First-principles data

With DD-PBE0 on HSE06 geometries, we obtain for a Ti dopant on a Zr site next to a N dopant on an O site (TiZr–NO) in monoclinic ZrO₂ [No. 14] (charge +2, spin 1/2, on the O site with 3 Zr at a mean 2.09 Å, about C1 symmetry, nucleus: O with 1 Ti at 1.94 Å and 2 Zr at 2.14 to 2.23 Å, 2.47 Å from the atom with the most spin) an isotropic ¹⁷O hyperfine coupling a of -11.5 MHz, an axial ¹⁷O hyperfine coupling b (A∥ = a + 2b) of -9.06 MHz, a quadrupole coupling eQVzz/h of ¹⁷O of -1.77 MHz and a net spin on the atom (in its Voronoi cell) of 0.056 electrons.

Calculations on a C atom (in a molecule with no bond to the surface; bonded to O and Ru; one of 3 alike) of intact adsorbed tricarbonyl(1,3-cyclohexadiene)ruthenium on hydroxylated α-Al2O3(0001), with 15.3 bridging OH per nm² (coverage 0.73 per nm²) with r²SCAN ΔSCF on r²SCAN+rVV10 geometries (remark: not checked against measurements) yield an initial-state part of the C 1s shift (relative to C bonded to O and Ru in gaseous Ru(chd)(CO)3) of -0.12 eV.